## an adlayer of SiCl on Rh(211), 1.07 nm² cell
rev-vdW-DF2 results
remark: the surface itself rearranges; a forced packing, past saturation
work function (12.2 per nm²): 5.14 eV
mean Bader charge per adsorbate (12.2 per nm²): 0.70 e

## gas-phase reaction ZnMe(dmp) → ZnMe + dmp, dmp: 3-dimethylaminopropyl
a collision-limit estimate on ωB97M-V//PBE0-D3(BJ) results
remark: not checked against measurements
log10 of an upper bound on the high-pressure rate constant in s⁻¹ (200 °C): -16.3
log10 of an upper bound on the high-pressure rate constant in s⁻¹ (300 °C): -10.0
log10 of an upper bound on the high-pressure rate constant in s⁻¹ (400 °C): -5.6

## amorphous In2O3, In atom (bonded to 5 O; 3.83 Å from the defect) at an O vacancy (charge 0; the missing O was bonded to 3 In; nearest metals In at 1.7 Å, In at 2.0 Å, In at 2.6 Å, In at 3.8 Å and In at 3.8 Å)
r2SCAN results
remark: such values missed their lab check, which had only other elements; a learned potential made the glass; it may ionize in a larger cell
quadrupole coupling C_Q of ¹¹⁵In: 209 MHz
field-gradient asymmetry η: 0.67

## β-Si<sub>3</sub>N<sub>4</sub>, N vacancy, N sublattice position coordinated by 3 Si atoms, mean separation 1.73 Å, total spin magnetization 0 μB (charge state +3), 1 μB (charge state +2)
DD-r2SCAN results
remark: one charge is never the lowest (negative U)
mass-weighted displacement ΔQ between the charge states (+3/+2): 3.68 amu^½ Å
largest displacement of an atom between the charge states (+3/+2): 0.39 Å

## 3C-SiC, Cd incorporated on the Si sublattice, q = -2, defect density 1×10²⁰ cm⁻³, without phonon-carrier scattering
r2SCAN + T-matrix and Boltzmann transport results
remark: this method missed its lab check on dopants that give free carriers; the defect's scattering is probably a little low
mean phonon-defect scattering rate (2 THz): 1.2 ns⁻¹
mean phonon-defect scattering rate (3 THz): 19 ns⁻¹
mean phonon-defect scattering rate (4 THz): 680 ns⁻¹
mean phonon-defect scattering rate (6 THz): 66 ns⁻¹
mean phonon-defect scattering rate (8 THz): 68 ns⁻¹
mean phonon-defect scattering rate (12 THz): 90 ns⁻¹

## gas-phase reaction CH<sub>2</sub>ClI⁻ (weakly bound complex) → CHClI⁻ + H
ωB97M-V//ωB97X-D3(BJ) results
remark: not checked against measurements
dissociation energy at 0 K: 3.59 eV

## Ca-Ti co-doped wurtzite AlN with 4.17% Ca and 4.17% Ti on the cation sites, unstressed single-domain crystal, disorder represented by a single Al<sub>44</sub>Ca<sub>2</sub>Ti<sub>2</sub>N<sub>48</sub> quasirandom cell
r2SCAN+rVV10 results
clamped-ion piezoelectric constant e33: -0.47 C/m²
internal-strain part of the piezoelectric constant e33: 2.09 C/m²
clamped-ion elastic constant C33: 443 GPa

## an isolated pair of neutral F and In atoms, lowest electronic state found, head-on collision, by centre-of-mass energy
scalar-relativistic Hartree-Fock results
remark: not checked against measurements
distance of closest approach (at 1 eV): 1.521 Å
distance of closest approach (at 3 eV): 1.469 Å
distance of closest approach (at 10 eV): 1.347 Å
distance of closest approach (at 30 eV): 1.177 Å
distance of closest approach (at 100 eV): 0.930 Å
distance of closest approach (at 300 eV): 0.695 Å

## amorphous Al2O3 with 7.2 OH per nm², MoOF4 adsorbed, 1.11 nm² cell, gas at 10 Pa
transition-state theory on optB88-vdW//r2SCAN+rVV10 results
remark: not checked against measurements; one patch of a glass that a learned potential made; the reference surface relaxed to a lower form; the slab has a lower form
log10 of the equilibrium fractional coverage by the intact molecule, ignoring reactions (250 °C): 0.0

## Si in No. 227, Si-site Sn impurity at the 90-degree Shockley partial dislocation, Burgers vector 1/6⟨112⟩, line along ⟨110⟩, glide plane (111), core structure: glide set, with the double-period reconstruction, one defect per 15.4 Å of line
r2SCAN results
distance from Sn to its nearest atom (in the bulk, charge 0): 2.53 Å
Löwdin charge of Sn (in the bulk, charge 0): 0.17 e
relaxation volume (in the bulk, charge 0): 11.8 Å³

## gaseous 1-methoxy-2-methyl-2-propanol (Hmmp), C atom (bonded to O and 3 C), single molecule in vacuum
r2SCAN ΔSCF on r2SCAN+rVV10 geometries results
core-level C 1s binding energy (from the vacuum level, calibrated to one measured line): 292.07 eV
core-level C 1s binding-energy shift (relative to C bonded to 4 H in gaseous CH4): 1.23 eV
initial-state part of the C 1s shift (relative to C bonded to 4 H in gaseous CH4): 2.17 eV
final-state (screening) part of the C 1s shift (relative to C bonded to 4 H in gaseous CH4): -0.94 eV

## two-atom system of uncharged He and Be in free space, ΔE = E<sub>pair</sub> − ΣE_atom, lowest electronic state identified
scalar-relativistic LDA results
remark: not checked against measurements
interaction energy (2 Å apart): 0.383 eV
interaction energy (2.2 Å apart): 0.219 eV
interaction energy (2.4 Å apart): 0.116 eV
interaction energy (2.6 Å apart): 0.055 eV
interaction energy (2.8 Å apart): 0.021 eV
interaction energy (3 Å apart): 0.003 eV

## Ce-doped β-Ga<sub>2</sub>O<sub>3</sub> (C2/m, 4.17% of Ga sites substituted, 1.6×10²¹ cm⁻³), ordered array of neutral impurities, 6 nearest-neighbor O, pure host's r2SCAN lattice, local symmetry C<sub>s</sub>, spin-orbit coupling neglected
TASK on r2SCAN geometries results
remark: not checked against measurements; dopant states pin the Fermi level, so the carrier count is an estimate
Fermi level above the conduction band edge: 0.324 eV

## gas-phase dissociative ionization e⁻ + Rh(CO)(CNMe) → Rh(CO) + CNMe⁺ + 2 e⁻, CNMe: methyl isocyanide
r2SCAN-D4//ωB97X-D3(BJ) results
remark: not checked against measurements
thermochemical threshold energy at 0 K: 13.04 eV

## transition state (TS) of HF(g) + Si(OCH<sub>3</sub>)(OSiH<sub>3</sub>)<sub>3</sub>(g) → Si(OH)(OSiH<sub>3</sub>)<sub>3</sub>(g) + CH<sub>3</sub>F(g), singlet path; second reactant: a molecular model of a methoxy group; surface modeled: silica
ωB97X-D3(BJ) results
C-F distance (forming bond): 2.06 Å
C-F Mayer bond order (forming bond): 0.33

## hydroxylated monoclinic ZrO2(-111), with 4.5 bridging OH per nm², reaction [C2H3O2]* + MoO2Cl2 → Cl* + [C2H3O2]MoO2Cl* at a full inhibitor layer of acetic acid (bound by AcOH + OH* → C2H3O2* + H2O; 4.5 per nm²), less one molecule per cell,, 1.33 nm² cell, gas at 10 Pa
transition-state theory on rev-vdW-DF2//r2SCAN+rVV10 results
remark: not checked against measurements; from a constrained structure, not a true saddle; in the adsorbed product the ligand only bridges to the surface; the constraint may raise the top; the product can fall back, so it assumes a further step that takes 1 s; with estimated vibrations
log10 of the net rate per site in s⁻¹, ignoring competing reactions (250 °C): -13.0
log10 of the net rate per site in s⁻¹, ignoring competing reactions (400 °C): -12.3
log10 of the net rate per site in s⁻¹, ignoring competing reactions (550 °C): -12.7

## (benzene)(1,3-cyclohexadiene)ruthenium adsorbed on TiN(111), with a full layer of O in the places of the next N, intact molecule, surface coverage 1.08 nm^-2
r2SCAN+rVV10 results
remark: not checked against measurements; an idealized termination; a bond of the surface opens
adsorption energy (negative if bound): -0.84 eV

## w-Al<sub>0.67</sub>Sc<sub>0.33</sub>N:B with B at 16.7% of cation sites, (0001)-oriented film at +2% epitaxial strain, biaxial, one Al<sub>24</sub>Sc<sub>16</sub>B<sub>8</sub>N<sub>48</sub> special quasirandom structure, uniform switching through the hexagonal layered (h-BN-type) phase
LDA results
remark: not checked against measurements
switching barrier: 186.2 meV per formula unit
energy of the reversed state relative to the start, with the dopants left in place: 44.4 meV per formula unit

## gas-phase reaction SiH2(NMe2)2 + HF → SiHF(NMe2)2 + H2
transition-state theory on ωB97M(2)//PBE0-D3(BJ) results
remark: not checked against measurements; the barrier from the reactants' complex may be much higher
log10 of the rate per molecule in s⁻¹ under 100 Pa of the co-reactant (200 °C): -9.1
log10 of the rate per molecule in s⁻¹ under 100 Pa of the co-reactant (300 °C): -7.2
log10 of the rate per molecule in s⁻¹ under 100 Pa of the co-reactant (400 °C): -5.8

## gas-phase cleavage of MoF<sub>4</sub>(NH<sub>2</sub>)⁺ into MoF<sub>4</sub> and NH<sub>2</sub> with charge retention on NH<sub>2</sub>
ωB97M-V//ωB97X-D3(BJ) results
remark: not checked against measurements
dissociation energy at 0 K: 4.46 eV

## reaction of Si(NH<sub>2</sub>)(OH)<sub>2</sub>-NHSiH<sub>3</sub> (SiN cluster model) with liquid water to break the Si-N bond, associative reaction in pure water with 3 more waters included explicitly
r2SCAN-D4/SMD//B3LYP-D4 results
remark: this method missed its lab check
Gibbs energy of the product complex relative to the separated reactants (25 °C): -41.0 kJ/mol

## monoclinic HfO<sub>2</sub>, Ti incorporated on the Hf sublattice
DD-RSH-CAM results
remark: this method missed its lab check on levels
emission width at 300 K (hole capture at charge -1): 0.73 eV

## a-Al<sub>2</sub>O<sub>3</sub>/a-InGaZn<sub>4</sub>O<sub>7</sub> interface with a nearby oxygen vacancy, interface 2, depth 3.0 Å into a-Al<sub>2</sub>O<sub>3</sub>, 3 aluminum neighbors
HISS results
remark: one site in one model; includes a wider rearrangement of the stack; not converged with the cell's size; a lower structure may be missing; the same calculation in HSE06 missed its lab check
effective correlation energy U (charge +1): -1.19 eV

## SiO<sub>2</sub> on the polar planes of SiC (4H polytype, model 4), C atom (bonded to 4 Si at 1.85 to 1.90 Å; 2.6 Å from the defect's centre; 1.4 Å into the 4H-SiC from the interface at the Si face (0001) of 4H-SiC) at a C dangling bond (backed by three Si, a C adatom on the hollow site) (charge 0; spin moment 1 μB; 0.4 Å into the amorphous SiO2 from the interface at the Si face (0001) of 4H-SiC) in a stack
PBEsol ΔSCF on HSE06 geometries results
remark: atoms' shifts narrowly missed their lab check; one small model of the interface; the mean of any spin-split line
core-level C 1s binding-energy shift (relative to the mean line inside the 4H-SiC without the defect): -0.20 eV

## polar o-HfO<sub>2</sub> with 6.25% of the cations replaced by Ba and 3.12% of the O sites left vacant as compensation, biaxially strained (0%) (001) film, one Hf<sub>30</sub>Ba<sub>2</sub>O<sub>62</sub> special quasi-random supercell, monodomain state, direction 1 the long axis and direction 3 the polar axis, with P measured from fluorite
LDA results
remark: not checked against measurements
elastic constant C44: 91 GPa
elastic constant C55: 87 GPa
elastic constant C66: 114 GPa

## Ti<sub>3</sub>Pt<sub>5</sub> in No. 72, at the r2SCAN equilibrium geometry, lattice constants ordered a < c < b
r2SCAN results
mean Fermi velocity: 2.83 ×10⁵ m/s

## Ru in No. 194, shear displacement of 1/3[-12-10] across the (10-10) slip plane, ε<sub>zz</sub> = +3% (z ∥ plane normal), enthalpy at the corresponding fixed σ<sub>zz</sub>
r2SCAN results
remark: not checked against measurements
unstable stacking fault energy (also relaxed sideways): 877 mJ/m²
fraction of the slip at the energy's maximum (also relaxed sideways): 0.34

## alpha-GaN, Ni incorporated on the Ga sublattice, charge 0, spin 3/2, about C3v symmetry, nucleus: Ni with 4 N at 1.94 to 1.95 Å, part of the defect and with the most spin
HSE06 results
remark: transition-metal guests' couplings missed their lab check; much of the isotropic part may be the PAW potential's error; the orbital term is left out, and may be large
isotropic ⁶¹Ni hyperfine coupling a: 61.8 MHz

## gaseous BiCl2, name: bismuth dichloride
binary-encounter-Bethe (BEB) theory on Hartree-Fock orbitals with an ωB97M-V threshold results
remark: not checked against measurements
electron-impact ionization rate coefficient (Maxwellian electrons, kT = 2 eV): 4e-16 m³/s
electron-impact ionization rate coefficient (Maxwellian electrons, kT = 3 eV): 3e-15 m³/s
electron-impact ionization rate coefficient (Maxwellian electrons, kT = 5 eV): 1.8e-14 m³/s
electron-impact ionization rate coefficient (Maxwellian electrons, kT = 10 eV): 8.6e-14 m³/s

## substitutional Re on the W site next to Se vacancy in freestanding 2H-WSe<sub>2</sub> monolayer
r2SCAN+rVV10 results
remark: a lower bound, as the guest's own compounds aren't counted; not checked against measurements
formation energy when neutral (W-rich, with Re from hcp Re): 2.89 eV
formation energy when neutral (Se-rich, with Re from hcp Re): 2.08 eV

## TaC in No. 225, vacancy-mediated migration of Ge, C sublattice, paired with V_C, rich limits at the elemental references or the onset of spontaneous vacancy formation, other compounds not considered
PBEsol on r2SCAN geometries results
remark: the same calculation in r2SCAN missed its lab check; diffusion in real samples may be far faster
activation energy of diffusion with equilibrium vacancies (Ta-rich): 3.66 eV
activation energy of diffusion with equilibrium vacancies (C-rich): 4.09 eV

## coincidence interface of Cu(111) with Si-terminated 3C-SiC(111), 13:9 coincidence cell, rotation angle 13.9°, SiC strained by -1.4% and -1.4%
RPBE results
remark: not checked against measurements; an idealized interface
work of cleaving inside the Cu, leaving its interfacial layer attached: 2.10 J/m²